Computed values

| Crystal | Space group | System | Method | Remark | Result |
|---|---|---|---|---|---|
| SrIr4Ga2Ge4 | I-42m | (001) surface, 8.9 Å film | r²SCAN | - | N(E) within ~0.2 eV of E$_{F}$ 0.450 states/eV per atom |
| Ga$_{5}$PdPtCa | Imm2 | (100) slab, 9.8 Å film | PBEsol | - | N(E) within ~0.2 eV of E$_{F}$ 0.470 states/eV per atom |
| PtCo$_{2}$Si$_{2}$ | P4/mbm | (100) slab, 16.5 Å film | PBEsol | doubtful: a missing or small moment may come from starting with too little spin, or none | N(E) within ~0.2 eV of E$_{F}$ 0.708 states/eV per atom |
| Sn$_{5}$AgSb$_{4}$ | I4/mmm | (100) slab, 9.0 Å film | PBEsol | - | N(E) within ~0.2 eV of E$_{F}$ 0.570 states/eV per atom |
| Ag$_{3}$Mg | P6$_{3}$/mmc | - | HSE06 | - | N(E) within ~0.2 eV of E$_{F}$ 0.229 states/eV per atom |
| ZnCoIr$_{2}$ | - | thin film exposing the (110) face, about 8 Å thick, with Ni for the outermost Co | PBEsol | - | N(E) within ~0.2 eV of E$_{F}$ 1.116 states/eV per atom; spin polarisation near the Fermi level -14.23 %; max. atomic spin moment m$_{s}$ 1.333 μ_B |
| AlAgAu$_{4}$Mg$_{2}$ | R-3m | (11-20) slab, 11.4 Å film | SG4 | - | N(E) within ~0.2 eV of E$_{F}$ 0.323 states/eV per atom |
| cobalt metal (Co) | Fm-3m | (111) slab, 6.0 Å film | MVS | - | N(E) within ~0.2 eV of E$_{F}$ 1.051 states/eV per atom; spin polarisation near the Fermi level -77.09 %; max. atomic spin moment m$_{s}$ 1.973 μ_B |
| RuNi4 | I4/m | (110) surface, 11.9 Å film | BLYP | - | N(E) within ~0.2 eV of E$_{F}$ 1.726 states/eV per atom |
| tin sesquiselenide (Sn$_{2}$Se$_{3}$) | R-3c | - | r²SCAN | - | N(E) within ~0.2 eV of E$_{F}$ 0.570 states/eV per atom |
| Cu$_{4}$Mo | I4/mmm | (110) slab, 3.6 Å film | PBEsol | - | N(E) within ~0.2 eV of E$_{F}$ 0.376 states/eV per atom |
| Mg3PdIn | C2/m | - | SCAN+rVV10 | - | N(E) within ~0.2 eV of E$_{F}$ 0.274 states/eV per atom |